With r²SCAN+rVV10, we obtain for SF₄ adsorbed on Cl-terminated Si(100)-(2×1) with one Cl per dimer atom (non-dissociative adsorption, θ = 0.85 nm⁻²) (remark: at best metastable, as a reacted form is lower in r2SCAN+rVV10) a surface distortion energy of 0.00 eV, an E(adsorbate in adsorbed geometry) − E(relaxed free adsorbate) of 0.00 eV, an interaction energy of adsorbate and substrate frozen in their adsorbed geometries of -0.24 eV, a non-local van der Waals contribution to the adsorption energy of -0.15 eV, a ΔZPE of adsorption of 0.01 eV and a highest harmonic vibrational frequency of the adsorbate of 855 cm⁻¹.
With HSE06 + Boltzmann transport with a constant mean free path, we obtain for Pd5SnP (P4/mmm) (r2SCAN structure) (remark: not checked against measurements) a transverse ordinary magnetoresistance Δρ/ρ_0 (three-axis mean, B × mean free path = 100 T·nm) of 0.93 %, a transverse ordinary magnetoresistance Δρ/ρ_0 (three-axis mean, B × mean free path = 1000 T·nm) of 35 %, an orbital Δρ_∥/ρ_0 averaged over three axes at Bℓ = 100 T·nm of 0.57 % and an orbital Δρ_∥/ρ_0 averaged over three axes at Bℓ = 1000 T·nm of 16 %.
With rev-vdW-DF2, we obtain for Al(MeCp)I adsorbed on Al/Sc-terminated Al3Sc(111) (remark: an adsorbate has partly split) an intramolecular Al–I bond length of the adsorbed species of 3.09 Å.
With rev-vdW-DF2//r²SCAN+rVV10, we obtain for the reaction O-H* + HfCp2Me2 → O-Hf(C5H5)2Me* + CH4 (HfCp2Me2 = bis(cyclopentadienyl)dimethylhafnium) at a full inhibitor layer of acetylacetone (enol) (bound by Hacac + OH* → C5H7O2* + H2O; 3.3 per nm²) on amorphous HfO₂ with 6.7×10¹⁴ OH/cm² (surface cell area 1.19 nm²) (remark: not checked against measurements; a surface atom is drawn up, over an unknown barrier; an unconfirmed saddle; one patch of a glass that a learned potential made) a ΔE‡ relative to the separated reactants of 1.66 eV, an energy barrier with respect to the adsorbed state of 2.22 eV and a shift of the transition-state energy by the inhibitor, inhibited less uninhibited surface, each at its best site of 1.93 eV.
With transition-state theory on optB88-vdW//r²SCAN+rVV10, we obtain for the reaction O-H* + MoO2Br2 → O-MoO2Br* + HBr at a full inhibitor layer of bis(dimethylamino)dimethylsilane (bound by SiMe2(NMe2)2 + H* → SiC4H12N* + C2H7N; 2.1 per nm²) on amorphous SiO₂ with 4.1×10¹⁴ OH/cm² (at a gas pressure of 10 Pa, in a 1.45 nm² simulation cell) (remark: not checked against measurements; an unconfirmed saddle; one patch of a glass that a learned potential made; the slab has a lower form; with estimated vibrations) an Arrhenius activation energy at 400 °C, relative to the adsorbed state of 0.81 eV, a common logarithm of the forward reaction rate coefficient (per second, from the adsorbed state) at 400 °C of 7.2, a log10 of the rate constant of the reverse reaction in s⁻¹ at 400 °C of 10.5 and a log10 γ (γ = reaction probability per collision) at 400 °C of -4.9.
Calculations on the v_O–C_O pair in c-indium sesquioxide (net charge 0 e) with DFT-r2SCAN yield a mean Bader charge per atom for 2 O atoms lying 3.1 Å from the defect center of -1.29 e, a Bader charge on a single O atom at 3.2 Å from the defect centre of -1.30 e, a mean Bader charge per atom for 2 In atoms lying 3.3 Å from the defect center of 1.85 e, a Bader charge on a single O atom at 3.3 Å from the defect centre of -1.29 e, a Bader charge on a single O atom at 3.9 Å from the defect centre of -1.27 e and a Bader charge on a single O atom at 4.3 Å from the defect centre of -1.28 e.
With rev-vdW-DF2, we obtain for one Cd atom on substrate-free monolayer 1H-TaS₂ with one vacant Ta site (at the relaxed adatom position) (remark: the same calculation in r2SCAN+rVV10 missed its lab check) a vertical distance from the sheet midplane of 0.07 Å.
With HSE06 on r²SCAN geometries, we obtain for an In atom (with a share of the trapped electrons; neighbours O at 2.13, 2.14 and 2.25 Å; nearest metal In at 2.82 Å; 4.56 Å from the defect) at interstitial H (charge -1; as a hydroxyl; nearest metals Zn at 2.4 Å, Ga at 2.5 Å, In at 2.7 Å, In at 2.7 Å and In at 2.7 Å) in amorphous In-Ga-Zn oxide (In:Ga:Zn = 2:1:3) (remark: such values missed their lab check, which had only other elements; a learned potential made the glass; metals trap two of the electrons, and in HSE06 such forms are almost never as stable as charge +1; includes a lasting rearrangement of the glass; the sign means little, as η is near 1) a QCC C_Q for In-115 of -306 MHz and a η (EFG) of 0.94.
Calculations on the reaction Si2H6* → SiH3SiH2* + H* on Ru/Si-terminated CsCl-type RuSi(110) with rev-vdW-DF2 (remark: this method missed its lab check; it probably has a faster way to split) yield a transition-state energy relative to the gas-phase reactant of -2.32 eV.
With r²SCAN+rVV10//rev-vdW-DF2, we obtain for the reaction SiFN(CH3)2* → SiN(CH3)2* + F* on Si-terminated C54-TiSi2(111) (remark: not checked against measurements) an energy of reaction with all species adsorbed separately of 0.52 eV.
Calculations on a Ga atom (bonded to 4 O; 3.64 Å from the defect) at interstitial H (charge +1; as a hydroxyl; nearest metals Ga at 2.3 Å, Zn at 2.4 Å, Zn at 2.7 Å, Zn at 2.7 Å and Ga at 3.2 Å) in amorphous indium gallium zinc oxide with an atomic ratio of In:Ga:Zn = 1:3:2 with DFT-r2SCAN (remark: such values missed their lab check; a learned potential made the glass) yield a ⁷¹Ga C_Q of 20.9 MHz and a η (EFG) of 0.27.
With r²SCAN+rVV10, we obtain for bis(ethylcyclopentadienyl)ruthenium adsorbed on a full inhibitor layer of CF3COOH (bound by CF3COOH + NH2* → C2O2F3* + NH3; 3.4 per nm²), less one molecule per cell, on a-Si₃N₄ with 4.3 NH₂/nm² and 4.3 NH/nm² (surface cell area 1.16 nm²) (remark: one patch of a glass that a learned potential made; the slab has a lower form) a minimum adsorbate–surface H–H distance of 2.16 Å, a vertical position of the precursor's Ru atom relative to the topmost non-hydrogen atom of the unperturbed layer, positive above of -0.2 Å and a net charge of the adsorbed molecule by Bader charge analysis of 0.06 e.
With PBEsol + non-self-consistent spin-orbit coupling on rescaled r²SCAN geometries, we obtain for a substrate-free layer, 0.68 nm thick, parallel to the (110) plane of moly disilicide (I4/mmm) (3 monolayers) a density of states at the Fermi level of 0.517 states/(eV atom).
Calculations on a pair of neutral Ca and Cr atoms in vacuum (state: lowest found, ratio: interaction energy / unscreened nuclear repulsion energy) with scalar-relativistic r²SCAN (remark: not checked against measurements) yield a screening function at an interatomic distance of 0.5 Å of 0.0678, a screening function at an interatomic distance of 0.6 Å of 0.0466, a screening function at an interatomic distance of 0.7 Å of 0.0299, a screening function at an interatomic distance of 0.8 Å of 0.0199, a screening function at an interatomic distance of 0.9 Å of 0.0142 and a screening function at an interatomic distance of 1 Å of 0.0102.
Calculations on the reaction Pt(MeCp)* + H* → Pt* + MeCpH* on Pt(111) (MeCpH: 1-methylcyclopentadiene) with harmonic transition-state theory on rev-vdW-DF2 (remark: this method missed its lab check on barriers) yield a log10 k_fwd (s⁻¹ per site, unit coverages) at 200 °C of -1.6, a log10 k_fwd (s⁻¹ per site, unit coverages) at 300 °C of 0.6, a log10 k_fwd (s⁻¹ per site, unit coverages) at 400 °C of 2.1 and a log10 of the site-normalized backward rate constant in s⁻¹ at unit coverages, 300 °C of 6.2.
Calculations on Si-substituted rutile TiO₂ (1 Si_Ti per 8-f.u. cell) (C2/m film in (001) orientation, strained -2% along both in-plane directions) with DD-PBE0 on r²SCAN+rVV10 geometries (remark: not checked against measurements) yield a calculated bandgap energy of 3.1 eV.